Calculated properties

atomic I on Ir(111)
functional: rev-vdW-DF2
nearest surface Ir distance from adsorbate I: 2.72 Å

hydroxylated monoclinic HfO2(-111), with 2.3 terminal OH and 2.3 bridging OH per nm², band of the bend of OH bonded to two Hf (mixed with the Hf-O stretch of OH bonded to two Hf; the 4th highest in wavenumber of 5 such; one mode per cell) at the reacting site after the step O-HfCl3* + H2O → O-HfCl2(OH)* + HCl (earlier: HfCl4 binds at O-H and loses Cl as HCl), 1.3 nm² cell
functional: rev-vdW-DF2
remark: not checked against measurements; the product may have lower forms
absolute IR intensity A per cell (E-field perpendicular to the surface): 3.3 km/mol

SrPd2Si2 [I4/mmm], r2SCAN structure
functional: HSE06 + Boltzmann transport with a constant mean free path
remark: not checked against measurements
[ρ(B) − ρ(0)]/ρ(0) (orbital, B ⊥ J, mean of three axes, Bλ = 100 T nm): 1.3 %
[ρ(B) − ρ(0)]/ρ(0) (orbital, B ⊥ J, mean of three axes, Bλ = 1000 T nm): 34 %
orbital LMR at B × MFP = 100 T nm (mean of three axes): 0.72 %
orbital LMR at B × MFP = 1000 T nm (mean of three axes): 17 %

product complex of the gas-phase abstraction NbH3Cp2 + OH → NbH2Cp2 + H2O, S = 1/2
functional: PBE0-D3(BJ)//ωB97X-D3(BJ)
remark: not checked against measurements
H(298 K) − ΣH(free reactants, 298 K): -256.1 kJ/mol

alpha-germanium, substitutional Se (Se_{Ge}), overall spin moment 1 μB when the defect charge is +1, 0 μB when it is 0
functional: HISS
remark: such barriers missed their lab check, and real ones can be far lower
electron capture barrier from Marcus theory (initial charge state +1): 0.88 eV

elementary step cyclo[C(CH2CH3)CH2CH2CH2CH2]* → cyclo[C(CH2CH3)CH2CH2CH2CH]* + H* on the Mo(110) surface
functional: RPBE//rev-vdW-DF2
remark: not checked against measurements
energy change of the surface reaction, each species adsorbed on its own: -0.67 eV

Cl occupying the oxygen site in amorphous 1:2:1 In-Ga-Zn oxide, O site whose first coordination shell was Ga, Ga, In and Zn at 1.84, 1.93, 2.10 and 2.30 Å, respectively
functional: HISS
remark: a learned potential made the glass; not checked against measurements; one site in one model; the ion has left its site, so it's more like an interstitial near a neutral vacancy; includes a lasting rearrangement of the glass
transition level ε(-1/+1) measured down from the CBM: -0.19 eV

CuInP2S6 single layer adopting the CuInP2S6-type lattice, biaxial strain ε = +2%, optimized from a polar starting geometry, P↑
functional: r2SCAN+rVV10
remark: not checked against measurements
in-plane lattice parameter a: 6.208 Å
thickness measured from the bottom atomic plane to the top atomic plane: 3.33 Å
out-of-plane 2D polarisation (positive upwards): 4.380 pC/m
electrostatic potential difference (top vacuum minus bottom vacuum): 0.495 V
mean in-plane 2D stress (positive if tensile): 1.76 N/m

tetragonal (P42/nmc) ZrO2 with Ti on 6.25% of the cation sites, clamped to the polar phase's (001) plane at 0% biaxial strain, in its own lowest orientation, one quasi-random Zr30Ti2O64 cell
functional: r2SCAN+rVV10
average Born effective charge of Ti: 5.19 e
average Born effective charge of Zr: 5.44 e
average Born effective charge of O: -2.71 e

O diffusing outward at the Rh(110) surface, oxygen at 1.6 atoms/nm², resurfacing from the most favorable site at most 2.15 Å deep to the most favorable surface site
functional: r2SCAN+rVV10 + harmonic transition-state theory on rescaled rev-vdW-DF2 geometries and vibrations
log₁₀[k(200 °C)/s⁻¹]: 6.7
log₁₀[k(300 °C)/s⁻¹]: 7.8
log₁₀[k(400 °C)/s⁻¹]: 8.6

silicon (Si) [No. 227], under uniaxial tension along [110], all other stress components relaxed
functional: r²SCAN
transverse strain perpendicular to the loading direction and to [001] at 30% tensile strain: -0.9 %
transverse strain perpendicular to the loading direction and to [001] at 31.2% tensile strain: -0.9 %
transverse strain perpendicular to the loading direction and to [001] at 32.5% tensile strain: -1.5 %

gaseous ScCl2(SH)⁻, doublet, anion of: dichloro(sulfanyl)scandium
functional: ωB97X-D3(BJ)
center–ligand internuclear distance R(Sc–Cl): 2.398 Å
distance between Sc and S: 2.492 Å
θ(Cl–Sc–Cl): 124 deg
minimum Cl-Sc-S angle: 116 deg
largest chlorine–scandium–sulfur bond angle: 120 deg

LiRhAl2 [No. 225], orientation-averaged, single crystal, diffuse surface scattering (p = 0)
functional: PBEsol + a Boltzmann size-effect model
remark: not checked against measurements; its bulk resistivity comes from a calculation that missed its lab check
film resistivity ρ at t = 5 nm, T = 295 K: 16.2 μΩ-cm
film resistivity ρ at t = 10 nm, T = 295 K: 12.3 μΩ-cm
film resistivity ρ at t = 20 nm, T = 295 K: 10.2 μΩ-cm
film resistivity ρ at t = 50 nm, T = 295 K: 9.02 μΩ-cm

Si(001)-(2×1)-H surface, reaction Ge2H6(g) + H* → GeH3* + GeH4(g) (exchange with a surface group; the molecule's Ge atom gives one of its own H atoms to the leaving group, and takes the surface's) at a surface Ge atom next to Ge, 2.36 nm² surface cell
functional: r2SCAN+rVV10
interatomic distance of the newly created Ge-Ge bond in the reaction product: 2.42 Å
Ge–H distance for the bond formed in the reaction, in the product: 1.53 Å

bare TiN(100), reaction [C4H10O3Si]H* + MoO2Cl2 → [C4H10O3Si]MoOCl2(OH)* at a full inhibitor layer of butyltrihydroxysilane (bound by Si(nBu)(OH)3 → SiC4H11O3* + ½ H2; 5.6 per nm²), less one molecule per cell,, 1.78 nm² cell, gas at 10 Pa
functional: transition-state theory on r2SCAN+rVV10
remark: not checked against measurements; from a constrained structure, not a true saddle; the product can fall back, so it assumes a further step that takes 1 s; the rate leaves out the wait in a deeper state, so may be far too fast; the top may be a constrained point on the way into the layer; with estimated vibrations
log₁₀ of the net reaction rate per surface site (s⁻¹) at 250 °C, side reactions ignored: 3.5
log₁₀ of the net reaction rate per surface site (s⁻¹) at 400 °C, side reactions ignored: 0.5
log₁₀ of the net reaction rate per surface site (s⁻¹) at 550 °C, side reactions ignored: -2.2

gas-phase reaction SiBr(CH3)3 → Si(CH3)3 + Br
functional: optB88-vdW//PBE0-D3(BJ)
remark: not checked against measurements
heat of reaction, ΔH, at 298 K: 404.0 kJ/mol

rearranged form of amorphous SiO2 with F, one impact of a neutral 35 eV Ar atom, incident along the normal, on a line that passes 0.56 Å from F 1.4 Å below the top and 0.92 Å from Si 2.3 Å below the top, slab at 0 K, at the moment of the greatest force on the projectile
functional: r2SCAN molecular dynamics
remark: one trajectory, not a mean; a learned potential made the glass
force experienced by the projectile: 34.4 eV/Å
projectile–F nearest-neighbor distance: 1.52 Å
depth of the projectile relative to the highest host atom (positive below, negative above): 0.25 Å

a C dangling bond (backed by three Si) near the interface of SiO2 on the polar faces of 4H-SiC, 0.8 Å into the 4H-SiC from interface 2, the C face, (000-1), of 4H-SiC against SiO2, total charge 0, reaction: C• + NH3 → C-NH2 + H
functional: LC-ωPBE + transition-state theory with a kT/h prefactor
remark: one path at one site in one model; not checked against measurements
log10 of the zero-point-energy-corrected forward reaction frequency in Hz (s⁻¹) at 125 °C: -29.4
log10 of the zero-point-energy-corrected forward reaction frequency in Hz (s⁻¹) at 400 °C: -11.9
log10 of the ZPE-corrected reverse rate constant in s⁻¹ at 125 °C: -5.1
log10 of the ZPE-corrected reverse rate constant in s⁻¹ at 400 °C: 2.5

non-crystalline In–Ga–Zn oxide with [In]:[Ga]:[Zn] = 4:1:1, In atom (neighbours O at 2.01, 2.12, 2.16, 2.16 and 2.21 Å; nearest metal In at 3.08 Å; 3.91 Å from the defect) at an O vacancy (charge +1; the missing O was bonded to 3 In and 1 Zn; nearest metals In at 2.2 Å, In at 2.3 Å, Zn at 2.6 Å, In at 2.6 Å and Ga at 3.3 Å)
functional: LAK on r2SCAN geometries
remark: not checked against measurements; a learned potential made the glass; it may ionize in a larger cell; the isotropic part lacks core polarization; this form is never the stable one in HSE06
A_iso(¹¹⁵In): 165 MHz
principal hyperfine parameter Aii of ¹¹⁵In (smallest in magnitude): 163 MHz
principal ¹¹⁵In hyperfine coupling constant of intermediate magnitude: 164 MHz
principal value of A(¹¹⁵In) with the largest magnitude: 169 MHz

isolated Zr⁰–Nb⁰ atom pair, lowest state found, positive when the dipole vector (− to +) points toward Nb
functional: scalar-relativistic r2SCAN
dipole at 0.3 Å internuclear separation: -0.52 D
dipole at 0.35 Å internuclear separation: 0.53 D
dipole at 0.4 Å internuclear separation: 1.28 D
dipole at 0.45 Å internuclear separation: 0.20 D
dipole at 0.5 Å internuclear separation: 0.22 D
dipole at 0.6 Å internuclear separation: 0.10 D

an antiparallel bilayer of GaSe-type AlS on H-MoTe2 in AbA AccA stacking, sites lettered from the bottom, anions in capitals, strained to a common lattice
functional: optB86b-vdW
remark: not checked against measurements
electrostatic potential jump from the vacuum below to the vacuum above: 18.3 mV

InP [F-43m], in shear on (111) along [-1-12], other stresses relaxed
functional: r²SCAN
remark: on a k-mesh that may miss the band edges; past the first instability in r2SCAN
theoretical E_gap (shear strain = 31.5%): 0.00 eV
theoretical E_gap (shear strain = 35%): 0.00 eV
theoretical E_gap (shear strain = 36.8%): 0.00 eV
theoretical E_gap (shear strain = 38.5%): 0.00 eV

beta-silicon nitride, interstitial Pt atom (Pt_{i}), charge +1, spin 1/2, about Ci symmetry, nucleus: N with 3 Si at 1.77 Å and 1 Pt at 2.40 Å, 2.4 Å from the atom with the most spin, mean of 4 alike
functional: r2SCAN on HSE06 geometries
remark: in a test radical the isotropic part was over 25% off the all-electron value
isotropic hyperfine parameter A_iso of ¹⁴N: 20.2 MHz
dipolar hyperfine coupling T of ¹⁴N (A∥ = A_iso + 2T): 4.43 MHz

isolated Nb⁰–In⁰ atom pair, lowest state found, positive when the dipole vector (− to +) points toward In
functional: scalar-relativistic r2SCAN
dipole at 0.35 Å internuclear separation: -4.65 D
dipole at 0.4 Å internuclear separation: 0.22 D
dipole at 0.45 Å internuclear separation: -1.51 D
dipole at 0.5 Å internuclear separation: -3.70 D
dipole at 0.6 Å internuclear separation: -4.35 D
dipole at 0.7 Å internuclear separation: -4.73 D

amorphous Ta2O5 with 4.7 OH per nm², reaction O-H* + Ru(tmm)(CO)3 → O-Ru(CO)3(tmm·H)* (Ru(tmm)(CO)3 = tricarbonyl(trimethylenemethane)ruthenium) at a full inhibitor layer of (dimethylamino)trimethylsilane (bound by SiMe3(NMe2) + H* → SiC3H9* + C2H7N; 3.9 per nm²), less one molecule per cell,, 1.27 nm² cell, gas at 10 Pa
functional: transition-state theory on optB88-vdW//r2SCAN+rVV10
remark: not checked against measurements; one patch of a glass that a learned potential made; the product can fall back, so it assumes a further step that takes 1 s; the slab has a lower form; with estimated vibrations
log₁₀ of the net reaction rate per surface site (s⁻¹) at 150 °C, side reactions ignored: -19.1
log₁₀ of the net reaction rate per surface site (s⁻¹) at 250 °C, side reactions ignored: -18.2
log₁₀ of the net reaction rate per surface site (s⁻¹) at 350 °C, side reactions ignored: -17.6

amorphous Al2O3 with 7.2 OH per nm², carrying the product of Mo(cht)(CO)3 → Mo(cht)(CO)2* + CO, reaction Mo(cht)(CO)2* + H2 → MoH(CO)2(cht·H)*, lateral cell area 1.11 nm², under 10 Pa of gas
functional: transition-state theory on HSE06-D3(BJ)//r2SCAN+rVV10
remark: not checked against measurements; a higher saddle may lie on the way; one patch of a glass that a learned potential made; the slab has a lower form; with estimated vibrations
decadic logarithm of the rate coefficient in s⁻¹ for reaction out of the adsorbed state at 250 °C: -0.4

reaction TiHCpCl2* → TiCpCl2* + H* on Al-terminated Al3Ti(110)
functional: r2SCAN+rVV10//rev-vdW-DF2
remark: the same calculation in rev-vdW-DF2 missed its lab check; may include the slab's own magnetism
ETS − EIS, with the adsorbed reactant as initial state: 0.50 eV

polar orthorhombic (Pca21) Hf0.5Zr0.5O2 with Y on 6.25% of the cation sites, compensating vacancies on 1.56% of the O sites and uncompensated vacancies on 3.12% of the O sites, stress-free, one quasi-random Hf15Zr15Y2O61 cell, uniform polarization reversal with the polar and spacer layers swapping roles
functional: LDA
remark: the same calculation in r2SCAN+rVV10 missed its lab check; the saddle didn't fully converge; an electronic state is unsure; real films switch at far lower fields
intrinsic Ec from the steepest slope of the path (forward): 8.4 MV/cm
intrinsic Ec from the steepest slope of the path (backward): 7.6 MV/cm

bare GaP (110) surface, reaction Ga(CH3)3(g) → Ga(CH3)2* + CH3* (dissociative adsorption; Ga(CH3)2 goes to the P atom and CH3 to the Ga atom) at two bonded surface atoms (bare Ga and bare P), 1.25 nm² supercell
functional: r2SCAN+rVV10
remark: not checked against measurements
adsorption energy E_ads of the reactant (negative = exothermic): -1.14 eV
product energy relative to the isolated reactants: -1.50 eV

isolated P⁰–Mo⁰ atom pair, for the lowest-energy unrestricted determinant found
functional: scalar-relativistic LDA
remark: unlike r2SCAN's
N↑ − N↓ at 0.2 Å separation: 1
N↑ − N↓ at 0.25 Å separation: 1

AlSb [F-43m], antiphase boundary on (110), with 10×10²⁰ free electrons per cm³
functional: r²SCAN
remark: not checked against measurements
fault energy per unit area: 403 mJ/m²

the gas-phase dissociative electron attachment e⁻ + GeH3(SiMe3) → GeH2(SiMe3)⁻ + H
functional: CCSD(T)//ωB97X-D3(BJ)
remark: not checked against measurements
thermochemical threshold at 0 K: 1.72 eV